First-principles data

At the rev-vdW-DF2 level, 4Hc-TaSe$_{2}$ (remark: doubtful: it includes the strain energy of another functional's geometry) shows a ΔH$_{f}$ of -0.82 eV per atom.
According to optB88-vdW, delafossite CrAgO$_{2}$(10$\bar{1}$0) surface in R$\bar{3}$m, rhombohedral (5.2 Å film) (remark: not the ground state; doubtful: it includes the strain energy of another functional's geometry) has an E$_{surf}$ of 1.76 J m⁻².
At the DFT (PBEsol) level, half-Heusler ZnLiSb shows a m$_{e}$* of 0.06 m_0.
At the DFT (PBEsol) level, the (11-20) surface of Al2O3 in R3m (7.5 Å film) shows an ionization potential of 6.73 eV.